Simulation summary

According to r2SCAN+rVV10, KBOF3 [P-1] has a ρ of 2.42 g/cm3, a decomposition energy ΔE$_d$ (compound minus competing phases) of 115 meV/atom and an E$_{coh}$ of 4.88 eV per atom.
At the DFT-r2SCAN level, Sc6GeSe5 [C2/m] shows a ħω_p (r²SCAN) of 4.13 eV, an electrical resistivity of a square nanowire 8 nm wide at 300 K (r2SCAN) of 50.2 μΩ-cm, a r2SCAN electron-phonon resistivity at 77 K in the Ziman approximation of 4.11 μΩ-cm, a Drude mean free time of electrons at 300 K from the r2SCAN functional of 9.7 fs, a r2SCAN relative temperature coefficient of the electron-phonon resistivity, d(ln ρ)/dT, at 300 K of 0.368 % per K and a resistivity anisotropy ρ$_{max}$/ρ$_{min}$ (r2SCAN) of 1.18.
At the Boltzmann equation in PET-MAD, on a structure that the potential relaxed and DFT didn't level, Pt$_{15}$Sn$_{14}$S$_{18}$ [#146] (temperature: 300) shows a relative coherence contribution to the lattice thermal conductivity at 300 K (BTE, machine-learned potential) of 6.37 %, a 4ph share of the total scattering rate of heat-carrying phonons at 300 K (phonon BTE with an ML potential) of 4.6 %, a cutoff MFP giving half of the total lattice thermal conductivity at 300 K by the BTE with a machine-learned force field of 66.6 nm, an aa component of the lattice thermal conductivity tensor at 300 K (phonon Boltzmann equation, ML interatomic potential) of 2.22 W/(m K), a lattice thermal conductivity along the b axis at 300 K from the Boltzmann transport equation with a machine-learning potential of 2.22 W/(m K) and a κ$_L$,c(300 K) from MLIP + phonon BTE of 2.28 W/(m K).
According to DFT-HSE06, Ra$_4$ZrTi$_2$SnO$_{12}$ [#160] has a computed bandgap of 4.01 eV.
According to DFT-r2SCAN, NaCu2 [Fd-3m] has a ρ of 5.47 g/cm3, a decomposition energy ΔE$_d$ (compound minus competing phases) of 126 meV/atom, an E$_{coh}$ of 2.83 eV per atom and a D(E$_F$) of 0.27 per eV per atom.
According to linear response in r2SCAN, TiNb2C3 [P-3m1] (spin-orbit: if heavy) has an electron-phonon coupling constant λ of 0.72.
According to r2SCAN+rVV10, Ga$_3$Ir$_4$As$_3$Se$_6$ [#148] has an enthalpy of formation of -0.47 eV per atom.
At the DFT-PBEsol level, HfZrAl$_6$ [#123] shows a ρ of 5.24 g/cm3, a decomposition energy ΔE$_d$ (compound minus competing phases) of 21 meV/atom and a D(E$_F$) of 0.32 per eV per atom.
According to DFT-r2SCAN, CaMg$_2$Sb$_2$ [#164] has a bulk modulus B of 43 GPa.
According to r2SCAN+rVV10, SrZnSbAs [#139] has an enthalpy of formation of -0.78 eV per atom.
According to DFT-r2SCAN, RaPbO$_3$ [#140] has a ρ of 9.77 g/cm3, a decomposition energy ΔE$_d$ (compound minus competing phases) of -28 meV/atom, an E$_{coh}$ of 4.38 eV per atom and a D(E$_F$) of 0.05 per eV per atom.
According to r2SCAN+rVV10, the SrPbTi$_2$O$_6$(100) surface [#107] has a γ$_{surf}$ of 1.41 J m-2.
At the DFT-HSE06 level, 6H-GaP shows a lattice contribution to the thermal conductivity at 300 K, maximum over all directions (Boltzmann transport, HSE06) of 99.32 W/(m K).
According to r2SCAN+rVV10, Be$_6$As$_2$Se$_3$ [#119] has a bulk modulus B of 84 GPa.
At the DFT-HSE06 level, NaAg$_3$Sc$_4$S$_8$ [#166] shows a computed min. direct gap of 2.72 eV.
According to DFT-PBEsol, Ca3MgPd3 [Cmcm] has a mean atomic volume of 22.4 A^3/atom.
At the DFT-r2SCAN level, GaSbO$_4$ [#113] shows a modulus of rigidity (G) of 111 GPa and an elastic modulus of 284 GPa.
According to DFT-r2SCAN, LiMgIn$_2$S$_4$ [#74] has a net spin moment of 0.00 Bohr magnetons per atom.
According to r2SCAN+rVV10, Nb$_2$MoO$_8$ [#14] has a computed bandgap of 0.75 eV.
At the r2SCAN+rVV10 level, HgZn3Se4 [P-43m] shows a computed bandgap of 1.09 eV.
At the DFT-r2SCAN level, the Ti$_3$W(210) surface [#225] shows an electron work function of 3.77 eV.
At the perturbation theory (r2SCAN) level, KGeSb [Pnma] shows an optical dielectric constant (AMSET input) of 6.4.
At the DFT-r2SCAN level, Pb4Lu2O7 [Aem2] (no spin) shows a ρ of 8.61 g/cm3 and an E$_{coh}$ of 5.27 eV per atom.
According to DD-r2SCANH with spin-orbit coupling, Al$_2$W$_3$(PO$_4$)$_2$S$_6$ [#150] has a computed bandgap of 2.59 eV.